DFT results

Y4Bi2AsP in P2/m; HSE06; calculated band gap with spin-orbit coupling: 0.00 eV
ordered SrAuSb₀.₅As₀.₅ in #187; r2SCAN+rVV10; calculated band gap with spin-orbit coupling: 0.00 eV
Pt₂Ta₄C in #227; r2SCAN; calculated band gap with spin-orbit coupling: 0.00 eV
PtGeSb in P21/c; HSE06; calculated band gap with spin-orbit coupling: 0.00 eV
Tl₃KRb₄I₈ in #166; r2SCAN+rVV10; calculated band gap with spin-orbit coupling: 3.24 eV
W₂FeLi₄SbO₁₂ in #1; HSE06; calculated band gap with spin-orbit coupling: 3.31 eV
Sc4Bi2SbAs in P2/m; HSE06; calculated band gap with spin-orbit coupling: 0.00 eV
Sn₃MgLa₅ in #193; r2SCAN; calculated band gap with spin-orbit coupling: 0.00 eV
NiHfSc₂ in #63; r2SCAN; calculated band gap with spin-orbit coupling: 0.00 eV
ordered Ru₂ZnSn₀.₅Ge₀.₅ in #123; r2SCAN; calculated band gap with spin-orbit coupling: 0.00 eV
Pt₂Fe₃ in #139; r2SCAN; calculated band gap with spin-orbit coupling: 0.00 eV
Sc4OsGa3 in P4/mmm; r2SCAN; calculated band gap with spin-orbit coupling: 0.00 eV